First-principles data

Crystal & Symmetry & System & Theory & E_strained − E_unstrained [meV per atom] & Mean in-plane stress σ_∥ (positive = tensile) [GPa] \\
\hline
MgZn3O4 & P3m1 & -1% biaxial strain in the (0001) plane & r²SCAN & 1.535 & -2.171 \\